Formula; Space group; System; Method; Remark; Result
strontium chromium oxide (Sr3Cr2O8); C2; (100) facet, 8.6 Å film; HSE06; doubtful: it includes the strain energy of another functional's geometry; surface energy 0.55 J/m²
magnesium ruthenium arsenide (MgRuAs); Pnma; neutral magnesium-on-ruthenium antisite, 24-atom cell, from the pure elements; MACE-MPA-0 (machine-learned potential); -; defect formation energy 0.63 eV